Au3VSe4 [P-43m] / r²SCAN / electron band mass: 1.68 m0
La2NSeF [C2/m] / HISS / electron band mass: 0.86 m0
SnLa2I2 [P-3m1], 2D sheet, 1 layer / rVV10 (remark: doubtful: the gap is so narrow that the bands may be inverted) / electron band mass: 0.22 m0
ordered Cu2Sn0.5Si0.5S3 [Cm] / HSE12 / electron band mass: 0.27 m0
NiSn2F6 [P-3] / r2SCAN+rVV10 / electron band mass: 2.38 m0
Cd4Sn2Se3S5 [Pm] / r²SCAN / electron band mass: 0.22 m0
InSb3S2Te4 [P1], sheet, 2 layers / HSE06+D3(BJ) / electron band mass: 0.37 m0
Ca6HfSe5S3 [Fmm2] / GGA-PBEsol / electron band mass: 0.51 m0
AcLi2BS4 [I-42m] / GGA-PBEsol / electron band mass: 0.45 m0
TlCsSe2 [I4/mcm] / GGA-PBEsol / electron band mass: 0.35 m0
PbZrO4 [I41md] / r²SCAN / electron band mass: 0.29 m0
Au3K3As2 [R-3m] / GGA-PBEsol / electron band mass: 0.20 m0
gamma-H4NBr [P4/nmm], 2D sheet, 1 layer / r2SCAN+D3(BJ) / electron band mass: 0.55 m0
ordered BaSe0.75Te0.25 [Pmmm] / v2-sregTM (remark: doubtful) / electron band mass: 0.41 m0
ordered Sn0.5Ge0.5SSe [P222] / DFT-LDA / electron band mass: 0.42 m0
CoI3 [R-3] / TM / electron band mass: 2.08 m0
CoAsO4 [Imma] / GGA-PBEsol / electron band mass: 1.07 m0
Ga2Sr3O6 [I4/mmm] / MS1 / electron band mass: 0.35 m0
BaBi2B2O7 [R32] / r²SCAN / electron band mass: 0.60 m0
FeCs2F4 [I4/mmm] / HSE / electron band mass: 0.45 m0
Tl2CsH3F6 [C2/m] / r²SCAN / electron band mass: 0.95 m0
SnP2O6F2 [P-3] / r²SCAN / electron band mass: 0.74 m0
Po2Bi2S [R-3m], 2D sheet, 2 layers / DFT-LDA / electron band mass: 0.04 m0
CoSr3C3P3 [P63/m] / GGA-PBEsol (remark: doubtful: the gap is so narrow that the bands may be inverted) / electron band mass: 0.49 m0